First-principles data

| compound | case | functional | remark | core-level O 1s binding-energy shift (relative to its element's mean in the defect-free film) [eV] |
|---|---|---|---|---|
| a-In-Zn-O (cation ratio In:Zn = 1:2) | O atom (neighbours Zn at 1.94 Å (which has 5 O), Zn at 1.97 Å (4 O), Zn at 1.97 Å (5 O), Zn at 2.02 Å (4 O); 2.39 Å from the defect) at interstitial H (charge -1; as H on metal; nearest metals Zn at 1.7 Å, Zn at 1.7 Å, Zn at 2.6 Å, Zn at 2.7 Å and Zn at 2.9 Å) | HSE06 ΔSCF on r2SCAN geometries | not checked against measurements; a learned potential made the glass; usually not the lowest form at this charge; includes a lasting rearrangement of the glass; without the cell's charged background, about 0.2 eV higher per unit of positive charge | -0.57 |